Calculations on Al4NiSc in P2_1/m with DFT (PBEsol) (remark: doubtful: it relaxed to a cell whose proportions differ from the given one's by over 8%) yield a lowest q = 0 optical phonon frequency ν_opt (minus sign if imaginary) of 112.1 cm⁻¹. Calculations on Al3NiCeSi in Cm with PET-OMat-S (machine-learned potential) yield a V/N of 17.1 Å3/atom. With DFT-LDA, we obtain for ZrNb2Al4 in I4/mmm a density of states within about 0.4 eV of the Fermi energy of 0.461 states/eV per atom. Calculations on Cu3PdPt2 in P4/mmm with PET-OMat-S (machine-learned potential) yield a V/N of 13.7 Å3/atom. Calculations on ZrHf5C3O2 in P1 with DFT (PBEsol) yield an E_f of -1.60 eV/atom. Calculations on Cd at the Ga position (3-fold site) in Ga5InSr3Ba2 in P-6m2 (substitution level 1/20) with DFT-LDA (remark: doubtful: it includes the strain energy of another functional's geometry) yield a substitutional energy of 0.53 eV. With DFT (r2SCAN), we obtain for SnPb3Se2Te2 in Cm an E_f of -0.52 eV/atom. With DFT (r2SCAN), we obtain for a neutral S vacancy (site 2 of 2) in Zr2TiMnS6 in R3 (30-atom cell, from the pure elements) (remark: doubtful: it includes the strain energy of another functional's geometry) an energy of formation of 3.82 eV. Calculations on Ir2YLaP2O2 in P4mm with DFT (r2SCAN) yield a lattice constant a of 3.964 Å and a unit-cell edge length c of 8.386 Å. Calculations on the (110) Pt2IrNb3 surface in P4/mmm (film thickness 4.0 Å) with DFT (r2SCAN) yield a vacuum work function of 4.30 eV. Calculations on neutral Pt on the Ta site in Al3PtTa2 in R-3m (24 atoms per supercell) with HSE12 yield a density of states within about 0.4 eV of the Fermi energy of 0.286 states/eV per atom. With optB86b-vdW, we obtain for P at the O position in ilmenite-type magnesium metagermanate in R-3 (substitution level 1/24) a net magnetic moment of the simulation cell (spin only) of 0.999 μ_B and a maximum local spin moment of 0.354 μ_B. Calculations on the (010) surface of Cs2S (dicesium sulfide) in Pnma (film thickness 13.2 Å) with DFT (PBEsol) yield a CBM depth below vacuum of 1.15 eV. Calculations on Bi at the Sb position in PbSb2O6-type manganese(II) antimonate (25% Bi substitution) with r²SCAN+rVV10 yield a net magnetic moment of the simulation cell (spin only) of 10 μ_B and a maximum local spin moment of 4.414 μ_B. With hybrid DFT (HSE06), we obtain for RhRu5 in Cm a density of states within about 0.2 eV of the Fermi energy of 0.691 states/eV per atom. With DFT (r2SCAN), we obtain for Ge at the Ga position (site 2 of 2) in Ga2In3As4Sb in R3m (substitution level 1/8) a lattice constant a of 4.281 Å, a unit-cell edge length c of 52.26 Å, an average bond length at the dopant site (4 nearest neighbors) of 2.570 Å and a per-atom volume change ΔV/V0 of 0.607 %. Calculations on Co at the Hg position in stannite-type SnHgCu2S4 (substitution level 1/4) with DFT (r2SCAN) yield a net magnetic moment of the simulation cell (spin only) of 3 μ_B and a maximum local spin moment of 2.340 μ_B. Calculations on the (11-20) Ag2Ba surface in P6/mmm (film thickness 7.2 Å) with mBEEF (remark: doubtful: it includes the strain energy of another functional's geometry) yield a γ_surf of 0.55 J m⁻². Calculations on Ga5MoSc2 in I4mm with DFT (r2SCAN) yield a V/N of 16.6 Å3/atom. With SG4, we obtain for Sn at the Ga position (site 2 of 3) in Ga4Ni3RuY2 in P-4m2 (substitution level 1/16) a density of states within about 0.4 eV of the Fermi energy of 0.590 states/eV per atom. Calculations on O at the F position (site 2 of 2) in MnAg2F6 in C2/m (8.33% O substitution) with hybrid DFT (HSE06) yield a theoretical energy separation between the highest filled and lowest empty states of 1.299 eV, a net magnetic moment of the simulation cell (spin only) of 5 μ_B and a maximum local spin moment of 2.943 μ_B. With DFT (PBEsol), we obtain for Al2Ga3P2Sb3 in Cm a polycrystalline longitudinal sound velocity of 4.956 km s⁻¹, a polycrystalline shear wave velocity of 2.823 km s⁻¹ and a θD^el of 319.5 K. With DFT (r2SCAN), we obtain for Ca6HfSe2S6 in Fm-3m a mixing enthalpy with respect to Fm-3m Ca6HfS8 and Fm-3m Ca6HfSe8 of 12.96 meV atom⁻¹, a Poisson's ratio (Voigt–Reuss–Hill average) of 0.223, a polycrystalline longitudinal sound velocity of 5.433 km s⁻¹, a polycrystalline shear wave velocity of 3.245 km s⁻¹ and a θD^el of 365.3 K. Calculations on Si at the Al position (next to 2 As and 2 P) in Al4Ga3P2As5 in I-4m2 (substitution level 1/8) with DFT (r2SCAN) yield a lattice constant a of 3.981 Å, a unit-cell edge length c of 38.87 Å, an average bond length at the dopant site (4 nearest neighbors) of 2.353 Å and a per-atom volume change ΔV/V0 of -0.508 %.